Relaxed structures from a DFT study of interstitial H near the interface of amorphous ZrO2 on amorphous Al2O3

They can include metastable forms and reference structures, such as a clean host or a free molecule. Learned potentials proposed many of the starting structures, and made any amorphous part.

A periodic cell (Al52HO158Zr40, net moment 1 μB), relaxed in HSE06:
251
Lattice="11 0 0 0 11 0 0 0 23.5601" pbc="T T T"
Al 3.28 7.132 0.094
O 0.705 4.505 0.159
Zr 0.021 6.551 0.173
Zr 4.626 2.235 0.435
Zr 1.104 9.463 0.401
O 9.606 3.077 0.527
O 7.132 7.262 0.486
O 2.292 0.147 0.591
O 3.732 5.408 0.559
Zr 8.12 1.787 0.811
O 10.1 8.277 1.065
Zr 8.051 8.907 1.058
Zr 4.477 9.975 1.053
O 1.661 7.554 1.265
O 4.373 7.754 1.436
O 8.572 10.941 1.418
O 7.413 4.993 1.605
O 0.858 1.948 1.688
O 6.309 9.796 1.743
Zr 5.327 5.76 1.911
O 4.343 1.057 1.999
O 4.988 3.652 2.012
O 10.221 5.85 2.114
Zr 10.997 3.813 2.177
O 0.752 9.806 2.391
O 6.955 1.617 2.584
O 3.314 9.852 2.695
Zr 2.074 0.582 2.773
O 1.584 4.319 3.124
Zr 10.644 8.048 3.075
O 8.492 8.943 3.114
Zr 2.978 7.913 3.248
Zr 8.273 5.341 3.407
O 3.924 6.119 3.384
O 6.648 6.697 3.382
Zr 7.414 10.78 3.406
Zr 5.174 2.374 3.605
O 9.473 3.594 3.568
O 1.259 7.077 3.903
O 3.291 1.576 4.123
O 9.035 0.699 4.229
O 6.945 3.932 4.222
O 9.391 6.953 4.391
O 0.977 0.722 4.473
O 6.091 9.601 4.474
Zr 2.669 4.977 4.633
O 4.413 3.904 4.707
Zr 7.469 7.958 4.877
Zr 8.342 2.493 5.02
O 10.913 8.954 4.969
O 3.483 8.399 5.125
O 6.462 1.476 5.15
Zr 10.399 10.819 5.538
O 1.829 3.394 5.678
O 7.524 5.992 5.711
O 8.517 9.604 5.69
Zr 2.324 1.396 5.973
Zr 5.841 4.753 5.993
Zr 10.909 7.154 6.087
O 1.612 5.931 6.168
Zr 4.784 9.458 6.153
O 4.135 0.421 6.319
O 10.018 1.931 6.275
O 10.225 5.177 6.304
O 4.165 5.899 6.465
O 7.749 3.485 6.69
O 6.503 8.335 6.652
O 1.275 10.867 6.784
O 4.899 3.268 7.199
Zr 0.759 4.133 7.235
Zr 5.745 1.421 7.458
Zr 8.519 5.252 7.526
O 1.121 8.099 7.452
O 7.781 0.822 7.647
Zr 7.811 9.72 7.582
O 9.921 10.471 7.598
Zr 2.89 6.906 7.68
O 9.423 7.294 7.66
O 1.584 2.321 7.928
O 5.823 10.368 7.93
O 6.449 5.293 7.969
O 3.781 8.739 7.959
Zr 9.566 1.617 8.254
O 10.033 3.734 8.424
O 1.575 5.455 8.546
Zr 0.742 9.879 8.464
O 4.016 1.017 8.927
Zr 5.127 4.234 9.03
O 6.18 2.427 9.227
O 4.113 6.062 9.443
O 0.008 0.739 9.527
O 8.371 9.255 9.478
Zr 4.322 10.049 9.543
O 8.617 5.585 9.553
Zr 2.265 1.781 9.794
O 3.247 3.638 9.77
O 2.204 10.432 9.8
Zr 9.473 7.444 9.916
O 0.068 8.707 10.041
O 8.967 2.188 10.12
O 5.774 8.518 10.173
O 2.308 7.401 10.302
Zr 2.176 5.329 10.483
O 0.852 3.745 10.65
Zr 9.62 4.071 10.62
O 5.832 10.963 10.698
Zr 5.589 1.9 11.103
O 5.611 4.054 11.064
O 10.629 6.076 11.1
Zr 4.479 7.292 11.093
Zr 7.288 9.623 11.187
O 3.667 9.128 11.447
Zr 10.192 0.875 11.466
O 3.689 1.607 11.478
O 8.456 7.863 11.593
Zr 1.565 8.949 11.572
O 1.287 1.456 11.758
O 8.226 0.341 11.909
O 8.255 4.478 12.128
O 3.264 5.92 12.205
O 6.177 6.577 12.197
O 10.189 2.755 12.256
Al 6.537 4.846 12.269
O 10.956 10.118 12.277
Al 0.893 3.197 12.372
Al 2.717 1.231 12.941
O 6.443 2.096 12.924
Al 10.78 6.288 12.868
O 1.14 7.466 13.013
Al 7.559 7.358 13.116
O 0.684 4.799 13.223
O 6.97 9.108 13.156
O 2.105 10.461 13.396
Al 8.088 1.335 13.496
O 2.221 2.92 13.549
O 9.111 6.327 13.686
O 9.804 0.749 13.821
Al 2.759 6.584 13.812
O 4.214 0.655 13.86
O 6.63 4.646 14.031
Al 0.307 10.674 14.04
Al 8.415 4.567 14.122
O 3.547 8.19 14.146
Al 5.606 1.535 14.411
O 8.632 2.829 14.419
Al 3.557 10.017 14.445
O 7.013 0.462 14.7
O 4.392 5.883 14.667
Al 6.844 9.69 14.831
Al 1.51 4.069 14.854
O 6.777 7.34 14.904
O 0.844 1.206 15.017
Al 10.2 2.122 15.053
Al 4.905 7.551 15.192
Al 5.42 4.64 15.297
O 1.958 5.811 15.255
O 5.171 9.502 15.432
O 10.802 9.649 15.394
O 5.218 2.85 15.544
O 10.803 3.83 15.48
O 8.216 9.181 15.826
O 8.422 5.213 15.967
O 3.009 10.761 15.973
Al 8.197 7.313 16.086
O 2.333 3.152 16.196
Al 2.113 1.295 16.264
O 9.57 1.218 16.45
O 9.973 7.085 16.386
Al 9.308 10.415 16.535
Al 10.226 5.182 16.61
Al 0.048 8.462 16.683
O 4.328 7.377 16.858
Al 2.236 6.236 16.993
O 5.847 4.898 17.057
Al 4.332 10.311 17.174
Al 5.481 2.428 17.309
O 1.614 7.91 17.344
O 5.273 0.755 17.376
H 0.616 1.093 17.493
O 7.226 2.852 17.52
Al 7.629 4.655 17.5
O 0.698 5.488 17.543
Al 8.474 1.65 17.734
O 7.353 7.162 17.677
O 10.341 9.704 17.813
O 8.014 10.967 17.817
O 2.553 1.531 17.968
Al 2.53 3.382 17.971
Al 5.614 7.638 18.005
O 9.565 4.362 18.109
O 3.179 5.171 18.062
O 5.545 9.366 18.199
O 2.976 10.059 18.416
O 4.4 3.173 18.588
Al 4.891 4.987 18.629
Al 2.125 8.643 18.884
Al 6.906 10.214 18.914
O 1.155 3.526 19.144
Al 0.129 5.031 19.223
O 7.593 5.104 19.242
O 9.091 2.049 19.306
O 5.298 6.588 19.36
Al 10.684 10.374 19.423
Al 2.686 0.485 19.485
Al 7.999 6.937 19.456
O 9.729 6.817 19.669
O 7.667 8.825 19.711
O 0.857 0.622 19.772
Al 8.79 3.825 19.769
O 0.658 8.967 19.835
O 1.116 6.218 20.173
O 3.024 7.914 20.187
O 6.679 0.408 20.279
Al 0.99 2.305 20.414
O 2.739 1.991 20.494
O 5.318 4.436 20.457
Al 3.96 3.213 20.593
Al 10.997 7.529 20.605
O 9.439 10.793 20.571
Al 8.237 1.274 20.71
O 10.236 4.205 20.742
O 3.736 10.62 20.78
O 7.806 3.032 21.047
Al 2.677 6.302 21.023
Al 5.699 6.075 21.182
O 7.25 6.941 21.172
O 2.962 4.519 21.361
Al 7.236 8.675 21.418
Al 3.951 8.864 21.402
Al 5.261 0.27 21.458
O 5.048 2.22 21.607
O 5.652 9.352 21.704
Al 6.358 3.458 21.852
O 4.306 6.948 21.946
O 0.435 2.404 22.119
O 0.041 8.035 22.31
Al 9.504 10.632 22.321
O 8.44 1.014 22.488
Al 10.323 3.843 22.565
O 6.366 5.065 22.599
O 8.386 9.297 22.599
O 1.935 6.342 22.674
O 9.398 5.483 22.958
Al 2.473 4.543 23.13
O 3.106 8.925 23.064
O 0.035 10.937 23.088
O 5.072 0.343 23.235
Al 1.254 1.539 23.517
O 6.561 2.694 23.513
O 2.754 2.774 23.459
Al 7.728 5.697 23.53

A periodic cell (Al52HO158Zr40, charge -1), relaxed in HSE06:
251
Lattice="11 0 0 0 11 0 0 0 23.5601" pbc="T T T"
Al 3.258 7.114 0.117
O 0.69 4.497 0.166
Zr 10.995 6.542 0.183
Zr 4.625 2.227 0.421
Zr 1.085 9.455 0.411
O 9.601 3.075 0.537
O 7.109 7.284 0.462
O 2.278 0.136 0.593
O 3.708 5.393 0.576
Zr 8.12 1.771 0.801
O 10.075 8.272 1.069
Zr 8.032 8.927 1.066
Zr 4.468 9.974 1.058
O 1.622 7.537 1.302
O 8.579 10.929 1.399
O 4.358 7.731 1.458
O 7.39 5.01 1.583
O 0.856 1.942 1.685
O 6.293 9.805 1.763
Zr 5.309 5.752 1.917
O 4.315 1.044 1.987
O 4.98 3.639 2.012
O 10.2 5.838 2.116
Zr 0.001 3.804 2.175
O 0.73 9.809 2.396
O 6.926 1.59 2.52
O 3.296 9.833 2.697
Zr 2.081 0.579 2.768
O 1.58 4.314 3.14
Zr 10.619 8.052 3.07
O 8.481 8.934 3.117
Zr 2.96 7.898 3.267
Zr 8.265 5.329 3.383
O 3.911 6.1 3.4
O 6.638 6.685 3.382
Zr 7.406 10.791 3.462
Zr 5.192 2.348 3.587
O 9.473 3.593 3.56
O 1.223 7.091 3.945
O 9.091 0.719 4.148
O 3.308 1.556 4.123
O 6.942 3.904 4.206
O 9.373 6.934 4.382
O 0.998 0.715 4.477
O 6.061 9.543 4.462
O 4.431 3.86 4.73
Zr 2.695 4.933 4.651
Zr 7.463 7.942 4.863
O 6.547 1.366 5.015
Zr 8.356 2.477 4.992
O 10.867 8.947 4.974
O 3.47 8.382 5.137
Zr 10.398 10.829 5.51
O 8.454 9.694 5.632
O 1.842 3.356 5.684
O 7.508 5.97 5.712
Zr 2.356 1.365 5.983
Zr 5.848 4.715 6.021
Zr 10.944 7.13 6.051
O 1.641 5.898 6.168
Zr 4.794 9.431 6.158
O 4.176 0.395 6.302
O 10.002 1.894 6.263
O 10.246 5.16 6.294
O 4.182 5.869 6.479
O 7.754 3.465 6.664
O 6.528 8.313 6.651
O 1.298 10.839 6.775
O 4.925 3.214 7.231
Zr 0.772 4.107 7.237
O 1.125 8.07 7.442
Zr 8.528 5.237 7.499
Zr 5.72 1.369 7.586
O 9.411 7.297 7.61
Zr 7.825 9.705 7.563
O 9.93 10.447 7.567
O 7.77 0.805 7.691
Zr 2.898 6.883 7.703
O 1.582 2.29 7.929
O 6.461 5.232 7.998
O 3.787 8.712 7.966
O 5.831 10.312 7.95
Zr 9.578 1.583 8.254
O 10.043 3.698 8.396
O 1.578 5.428 8.545
Zr 0.754 9.863 8.457
O 3.989 0.96 8.881
Zr 5.139 4.173 9.081
O 6.155 2.365 9.322
O 4.131 6.019 9.45
O 0.004 0.698 9.525
O 8.658 5.568 9.516
O 8.403 9.247 9.457
Zr 4.324 10.019 9.569
Zr 2.27 1.77 9.805
O 3.244 3.62 9.774
O 2.205 10.404 9.812
Zr 9.503 7.427 9.871
O 0.088 8.692 10.033
O 8.986 2.17 10.106
O 2.326 7.393 10.243
O 5.791 8.505 10.167
Zr 2.16 5.329 10.49
O 0.872 3.698 10.621
Zr 9.649 4.047 10.589
O 5.829 10.94 10.712
O 10.697 6.035 11.042
O 5.602 4.01 11.121
Zr 4.502 7.258 11.076
Zr 7.316 9.608 11.159
Zr 5.643 1.861 11.279
Zr 10.188 0.867 11.482
O 3.714 1.569 11.467
O 8.498 7.804 11.534
O 3.678 9.09 11.455
Zr 1.574 8.945 11.569
O 1.308 1.434 11.746
O 8.211 0.365 11.896
O 8.282 4.452 12.07
O 6.213 6.576 12.147
O 10.209 2.756 12.24
Al 6.579 4.849 12.247
O 3.259 5.939 12.191
O 10.969 10.111 12.275
Al 0.915 3.167 12.353
Al 10.81 6.259 12.816
Al 2.759 1.212 12.951
O 1.13 7.456 12.967
O 6.43 2.051 13.074
Al 7.618 7.321 13.089
O 7.131 9.082 13.107
O 0.738 4.788 13.179
O 2.11 10.484 13.428
Al 8.073 1.333 13.529
O 2.214 2.884 13.551
O 9.172 6.282 13.641
O 9.833 0.769 13.801
Al 2.757 6.603 13.81
O 4.218 0.667 13.902
O 6.71 4.734 13.995
Al 0.325 10.681 14.05
Al 8.466 4.567 14.118
O 3.42 8.209 14.201
O 8.657 2.835 14.425
Al 3.581 10.024 14.509
O 4.423 5.965 14.585
O 7.124 0.397 14.726
Al 5.582 1.394 14.756
Al 1.528 4.071 14.832
Al 6.921 9.638 14.777
O 6.848 7.332 14.864
O 0.825 1.2 15.083
Al 10.21 2.126 15.066
Al 5.47 4.756 15.228
O 1.973 5.805 15.245
Al 4.895 7.625 15.151
O 5.238 9.434 15.173
O 5.214 3.037 15.432
O 10.798 9.654 15.385
O 10.813 3.851 15.456
O 8.241 9.171 15.859
O 8.436 5.222 15.968
O 3.027 10.77 16.04
Al 8.201 7.329 16.101
Al 2.15 1.326 16.224
O 2.357 3.182 16.171
O 9.978 7.091 16.39
O 9.588 1.235 16.477
Al 9.294 10.44 16.541
O 5.285 0.945 16.624
Al 10.225 5.191 16.604
Al 0.041 8.484 16.683
O 4.379 7.379 16.826
O 5.856 4.916 17.037
Al 2.211 6.24 16.985
Al 5.461 2.6 17.172
O 1.587 7.896 17.355
O 7.219 2.87 17.498
Al 7.631 4.664 17.489
O 0.689 5.476 17.542
Al 4.243 10.706 17.457
Al 8.466 1.673 17.731
O 7.333 7.215 17.675
O 7.98 0 17.828
O 10.345 9.743 17.81
O 2.408 1.537 17.928
Al 2.508 3.376 17.958
Al 5.598 7.767 17.984
O 9.555 4.366 18.109
O 3.155 5.21 18.077
O 5.534 9.533 18.13
O 4.383 3.204 18.506
O 2.853 10.042 18.462
Al 4.876 5.062 18.59
H 4.472 0.694 18.898
Al 2.064 8.619 18.913
Al 6.932 10.22 18.959
O 1.145 3.538 19.153
Al 0.113 5.021 19.223
O 7.57 5.111 19.226
O 9.068 2.066 19.308
O 5.313 6.669 19.34
Al 10.705 10.396 19.426
Al 2.768 0.513 19.489
Al 7.944 6.936 19.451
O 9.672 6.819 19.677
O 7.609 8.806 19.73
O 0.866 0.627 19.795
Al 8.769 3.839 19.769
O 0.596 8.945 19.853
O 1.066 6.212 20.195
O 2.981 7.895 20.21
O 6.68 0.398 20.32
Al 0.992 2.292 20.404
O 5.28 4.477 20.402
O 2.739 2.027 20.482
Al 3.953 3.241 20.562
Al 10.936 7.517 20.619
O 9.421 10.791 20.551
Al 8.229 1.284 20.711
O 10.208 4.209 20.748
O 3.62 10.585 20.92
O 7.779 3.044 21.04
Al 2.632 6.296 21.037
Al 5.659 6.094 21.168
O 7.232 6.926 21.196
Al 5.198 0.26 21.435
O 2.949 4.526 21.372
Al 7.198 8.66 21.446
Al 3.893 8.852 21.437
O 5.024 2.247 21.604
O 5.609 9.335 21.699
Al 6.341 3.459 21.855
O 4.274 6.944 21.963
O 0.43 2.407 22.117
O 0.009 8.021 22.324
Al 9.499 10.626 22.302
O 8.465 1.031 22.477
Al 10.308 3.834 22.565
O 6.316 5.065 22.588
O 8.363 9.308 22.594
O 1.91 6.337 22.696
O 9.373 5.478 22.961
Al 2.458 4.53 23.135
O 3.076 8.897 23.115
O 0.029 10.925 23.077
O 5.073 0.342 23.229
Al 1.246 1.528 23.509
O 6.56 2.694 23.503
O 2.746 2.764 23.464
Al 7.692 5.718 23.497

A periodic cell (Al52HO158Zr40, charge -1), relaxed in HSE06:
251
Lattice="11 0 0 0 11 0 0 0 23.5601" pbc="T T T"
Al 3.294 7.09 0.117
O 0.698 4.491 0.154
Zr 0.004 6.541 0.165
Zr 4.632 2.172 0.359
Zr 1.107 9.442 0.399
O 9.611 3.084 0.537
O 7.107 7.277 0.465
O 2.287 0.127 0.591
O 3.72 5.373 0.58
Zr 8.143 1.768 0.806
O 10.068 8.262 1.044
Zr 4.467 9.988 1.03
Zr 8.029 8.922 1.051
O 1.594 7.53 1.332
O 8.587 10.926 1.415
O 4.366 7.705 1.473
O 7.402 5.002 1.571
O 0.853 1.931 1.67
O 6.297 9.813 1.733
Zr 5.316 5.724 1.922
O 4.361 1.005 1.954
O 4.985 3.616 1.998
O 10.204 5.83 2.106
Zr 0.01 3.796 2.165
O 0.71 9.817 2.382
O 6.957 1.595 2.548
O 3.279 9.815 2.679
Zr 2.065 0.56 2.752
Zr 10.633 8.055 3.046
O 1.588 4.307 3.139
O 8.48 8.926 3.107
Zr 2.97 7.884 3.259
Zr 8.287 5.331 3.359
O 3.919 6.083 3.409
O 6.65 6.673 3.383
Zr 7.422 10.779 3.449
Zr 5.193 2.336 3.559
O 9.482 3.59 3.551
O 1.22 7.1 3.958
O 3.301 1.543 4.09
O 9.089 0.724 4.155
O 6.954 3.921 4.2
O 9.379 6.935 4.373
O 6.06 9.543 4.447
O 0.991 0.713 4.469
Zr 2.707 4.915 4.649
O 4.44 3.838 4.729
Zr 7.465 7.937 4.856
O 6.533 1.389 5.049
Zr 8.346 2.484 4.986
O 10.861 8.956 4.962
O 3.476 8.37 5.139
Zr 10.389 10.831 5.508
O 8.448 9.699 5.627
O 1.842 3.351 5.693
O 7.506 5.987 5.732
Zr 2.35 1.363 5.958
Zr 5.863 4.704 6.011
Zr 10.954 7.135 6.027
Zr 4.797 9.437 6.141
O 1.643 5.892 6.158
O 4.169 0.401 6.288
O 9.994 1.907 6.268
O 10.243 5.176 6.3
O 4.185 5.859 6.471
O 6.523 8.325 6.645
O 7.746 3.48 6.661
O 1.29 10.851 6.776
O 4.915 3.224 7.234
Zr 0.763 4.118 7.239
O 1.127 8.075 7.426
Zr 8.522 5.262 7.508
Zr 5.72 1.38 7.559
O 9.402 7.311 7.629
Zr 7.819 9.713 7.561
O 9.918 10.451 7.564
O 7.766 0.815 7.698
Zr 2.907 6.882 7.671
O 1.549 2.299 7.94
O 5.821 10.325 7.941
O 6.455 5.236 8.002
O 3.784 8.712 7.959
Zr 9.569 1.603 8.255
O 10.028 3.726 8.407
Zr 0.733 9.861 8.443
O 1.582 5.445 8.541
O 3.965 0.966 8.864
Zr 5.135 4.182 9.078
O 6.136 2.369 9.318
O 10.972 0.699 9.531
O 8.628 5.589 9.535
O 4.12 6.033 9.46
O 8.374 9.271 9.47
Zr 4.305 10.028 9.551
Zr 2.264 1.77 9.787
O 3.232 3.623 9.774
O 2.183 10.409 9.801
Zr 9.467 7.45 9.889
O 0.07 8.693 10.024
O 8.971 2.196 10.115
O 5.771 8.514 10.178
O 2.313 7.398 10.291
Zr 2.171 5.334 10.484
O 0.841 3.752 10.633
Zr 9.626 4.079 10.605
O 5.803 10.956 10.698
O 5.599 4.015 11.126
O 10.634 6.08 11.081
Zr 4.473 7.284 11.094
Zr 7.282 9.634 11.172
Zr 5.639 1.873 11.278
Zr 10.16 0.894 11.48
O 3.71 1.579 11.467
O 3.658 9.122 11.45
O 8.456 7.86 11.566
Zr 1.549 8.963 11.559
O 1.289 1.465 11.735
O 8.173 0.394 11.913
O 8.255 4.47 12.108
O 3.26 5.924 12.21
O 6.182 6.587 12.175
O 10.192 2.776 12.253
Al 6.546 4.862 12.273
O 10.928 10.127 12.266
Al 0.894 3.202 12.354
Al 10.788 6.294 12.849
Al 2.73 1.24 12.933
O 1.134 7.478 12.998
O 6.389 2.052 13.104
Al 7.574 7.359 13.096
O 7.007 9.111 13.132
O 0.705 4.811 13.201
O 2.083 10.475 13.359
O 2.205 2.913 13.539
Al 8.044 1.339 13.555
O 9.126 6.327 13.664
O 9.808 0.776 13.813
Al 2.755 6.598 13.816
O 4.18 0.665 13.909
O 6.668 4.735 14.025
Al 0.3 10.688 14.038
Al 8.434 4.578 14.123
O 3.514 8.205 14.14
O 8.636 2.844 14.44
Al 3.52 10.015 14.419
O 4.395 5.947 14.665
O 7.085 0.395 14.754
Al 5.555 1.398 14.753
Al 1.513 4.075 14.84
Al 6.88 9.632 14.829
O 6.796 7.394 14.896
O 0.837 1.2 15.06
Al 10.207 2.136 15.063
Al 4.898 7.605 15.194
Al 5.449 4.726 15.283
O 1.948 5.818 15.257
O 5.172 9.507 15.365
O 10.797 9.657 15.377
O 5.21 3 15.508
O 10.803 3.855 15.462
O 8.244 9.173 15.857
O 8.419 5.24 15.966
O 2.929 10.673 15.96
Al 8.217 7.321 16.096
Al 2.164 1.287 16.23
O 2.332 3.162 16.172
O 9.995 7.092 16.372
O 9.609 1.249 16.479
Al 9.304 10.448 16.539
Al 10.208 5.187 16.609
O 5.207 0.87 16.676
Al 0.053 8.487 16.679
O 4.402 7.471 16.874
Al 2.163 6.23 17.005
O 5.867 4.964 17.055
Al 4.359 10.335 17.088
Al 5.441 2.501 17.238
O 1.619 7.921 17.341
O 7.194 2.853 17.533
Al 7.626 4.669 17.51
O 0.654 5.492 17.567
Al 8.496 1.695 17.742
O 7.39 7.184 17.688
O 8.01 0.019 17.811
O 10.353 9.736 17.801
O 2.517 1.514 17.921
Al 2.518 3.354 17.955
Al 5.675 7.74 18.016
O 9.521 4.335 18.082
O 3.155 5.207 18.051
O 5.655 9.505 18.115
O 3.099 10.039 18.41
O 4.381 3.209 18.512
Al 4.872 5.058 18.595
Al 2.177 8.668 18.876
Al 7.011 10.219 18.97
O 1.134 3.521 19.126
Al 0.112 5.023 19.249
O 9.107 2.06 19.323
O 7.593 5.113 19.258
O 5.33 6.657 19.347
Al 10.743 10.384 19.413
Al 2.86 0.509 19.485
H 4.63 0.822 19.487
Al 8.009 6.927 19.472
O 0.909 0.616 19.707
O 9.741 6.794 19.663
O 7.706 8.795 19.712
Al 8.773 3.826 19.775
O 0.678 8.947 19.799
O 1.095 6.182 20.218
O 3.007 7.856 20.182
O 6.777 0.364 20.344
Al 0.992 2.261 20.374
O 5.28 4.478 20.392
O 2.726 2.034 20.494
Al 3.952 3.237 20.566
Al 0.008 7.53 20.59
O 9.484 10.779 20.558
Al 8.274 1.276 20.732
O 10.21 4.212 20.743
O 7.789 3.029 21.044
Al 2.657 6.28 21.045
O 3.422 10.513 20.992
Al 5.079 0.281 21.23
Al 5.683 6.093 21.157
O 7.249 6.947 21.196
O 2.958 4.52 21.383
Al 7.19 8.693 21.404
Al 3.863 8.831 21.435
O 5.573 9.332 21.52
O 5.01 2.285 21.636
Al 6.355 3.451 21.861
O 4.287 6.929 21.97
O 0.423 2.389 22.094
O 0.041 8.037 22.3
Al 9.523 10.608 22.305
O 8.534 1.04 22.492
Al 10.319 3.825 22.557
O 6.342 5.06 22.573
O 8.337 9.326 22.586
O 1.927 6.337 22.71
O 9.384 5.48 22.952
O 5.008 0.296 23.119
Al 2.467 4.513 23.139
O 3.091 8.863 23.142
O 0.05 10.915 23.08
Al 1.249 1.512 23.488
O 2.744 2.746 23.464
O 6.575 2.666 23.506
Al 7.704 5.721 23.489
